TlFe3Te3 (space group P21/m)
functional: r²SCAN+rVV10
total magnetic moment per atom: 0.00 μB/atom

Rb₂MgH₄ (space group Pnma)
functional: r²SCAN+rVV10
calculated density: 2.38 g/cm³
formation energy ΔE_cp relative to the most competing phases: 36 meV per atom
energy of cohesion: 2.15 eV atom⁻¹